First-principles data

Compound  System  Theory  Remark  ⁷¹Ga quadrupole coupling constant (C_Q) [MHz]
am-InGaZnO4  Ga atom (bonded to 4 O; 2.94 Å from the defect) at interstitial H (charge -1; as a hydroxyl; nearest metals Zn at 2.3 Å, Ga at 2.5 Å, Zn at 2.8 Å, Ga at 2.9 Å and Ga at 3.2 Å)  LAK on r²SCAN geometries  such values missed their lab check; a learned potential made the glass; it may ionize in a larger cell; metals trap two of the electrons, and in HSE06 such forms are almost never as stable as charge +1; includes a lasting rearrangement of the glass  -13.5
am-Ga2O3  Ga atom (bonded to 4 O; 3.88 Å from the defect) at interstitial H (charge -1; as a hydroxyl; nearest metals Ga at 2.2 Å, Ga at 2.7 Å, Ga at 3.0 Å, Ga at 3.2 Å and Ga at 3.3 Å)  HSE06 on r²SCAN geometries  such values missed their lab check; a learned potential made the glass; metals trap two of the electrons, and in HSE06 such forms are almost never as stable as charge +1; includes a lasting rearrangement of the glass  14.8